According to RPBE//rev-vdW-DF2, Ru(tmm)(CO)3 adsorbed on Al-terminated RuAl(100) precovered with 1.9 tmm per nm² (1.61 nm² cell, tmm: trimethylenemethane) (remark: the same calculation in rev-vdW-DF2 missed its lab check on clean surfaces) has an adsorption energy (negative if bound) of 0.62 eV.
According to DFT (PBEsol), the solute element Mo at the (110)-oriented free surface of W [Im$\bar{3}$m] (unreconstructed vicinal (5 4 $\bar{1}$) surface, steps along [1$\bar{1}$1], terrace width 11.6 Å, one Mo per 8.2 Å of step length, Mo adatom at a terrace site) (remark: converged only to about 0.04 eV) has a change in the work function from the clean surface's of -0.45 eV.
According to PBEsol ΔSCF on HSE06 geometries, a Ge atom (bonded to 1 O at 1.86 Å, 1 Cl at 2.11 Å and 2 Ge at 2.45 to 2.49 Å; bonded to the added Cl; 0.8 Å into the Ge from the interface) at a Ge dangling bond (backed by two Ge and one O) with added Cl (charge 0; 0.1 Å into the amorphous HfO2 from the interface) in a stack of HfO2 on Ge(001) (remark: atoms' shifts narrowly missed their lab check; one small model of the interface) has a core-level Ge 2p binding-energy shift (relative to the mean line inside the Ge without the defect) of 0.94 eV, an initial-state part of the Ge 2p shift (relative to the mean line inside the Ge without the defect) of 0.57 eV and a final-state (screening) part of the Ge 2p shift (relative to the mean line inside the Ge without the defect) of 0.37 eV.
At the r2SCAN with HSE06 band edges level, a substitutional In impurity at the Ti site in rutile (O$_{2}$Ti) (dopant-favourable growth limit, (Δμ_In, Δμ_Ti) = (-3.01, -7.76) eV with respect to the elements) (remark: not checked against measurements) shows a formation energy with Fermi level at valence band top (charge +1) of 1.93 eV.
According to hybrid DFT (HSE06), an O vacancy with added NH near the interface of SiO2 on the polar faces of 4H-SiC (model 3) (0.8 Å into the amorphous SiO2 from interface 1, the Si face, (0001), of 4H-SiC against SiO2) (remark: one site in one model; one charge is only metastable; the passivant doesn't stay bonded at the defect; its rebonding leaves an atom further out short of a bond; this method missed its lab check) has a transition level above valence band of 4H-SiC (+1/0) of -0.76 eV, a transition level above valence band of 4H-SiC (0/-1) of 3.76 eV and a transition level above valence band of 4H-SiC (-1/-2) of 3.16 eV.
At the r2SCAN+rVV10//rev-vdW-DF2 level, the dissociation of adsorbed H$_{2}$O into adsorbed OH and H on C$_{2}$H$_{5}$-precovered Ru(10$\bar{1}$5) (5.9 C$_{2}$H$_{5}$ per nm²) (slab area 1.35 × 10⁻¹⁴ cm² per cell) (remark: the same calculation in rev-vdW-DF2 missed its lab check on clean surfaces' barriers; the layer has a lower arrangement that the search missed; the search may have missed a lower arrangement of the layer; it binds differently on the clean surface) shows an energy of the transition state less that on the clean surface, both relative to the gas of 0.59 eV.
According to DD-r2SCAN, the Y–Y complex (Y$_{Hf}$–Y$_{Hf}$) in HfO$_{4}$Si [I4$_{1}$/amd] (energetically preferred configuration in each charge state) (remark: the pair may not be bound; not checked against measurements) has a relaxation volume (charge -2, Fermi level at the valence band top) of 18.5 Å³, a relaxation volume (charge -2, Fermi level at the conduction band bottom) of 10.8 Å³, a slope of the formation energy with tensile biaxial strain in the (001) plane (charge -2, Fermi level at the valence band top) of -378 meV/%, a slope of the formation energy with tensile strain under uniaxial stress along [100] (charge -2, Fermi level at the valence band top, minimum over orientations) of -180 meV/% and a slope of the formation energy with tensile strain under uniaxial stress along [100] (charge -2, Fermi level at the valence band top, maximum over orientations) of -178 meV/%.
At the optB86b-vdW on r2SCAN geometries level, a substitutional Ir impurity at the N site in N$_{6}$Ta$_{5}$ [P6$_{3}$/mcm] (remark: not checked against measurements) shows a solution energy (against bulk Ir and N2) of 4.54 eV.